DFT results

formula & space group & method & field gradient Vzz (Cr) [×10²¹ V/m²] & field gradient's asymmetry (Cr) & quadrupole coupling size (Cr) [MHz] & highest NQR line (Cr) [MHz] \\
\hline
Ga6Cr2Ti3 & Pmmn, orthorhombic & r2SCAN & 3.18 & 0.10 & 11.5 & 5.77 \\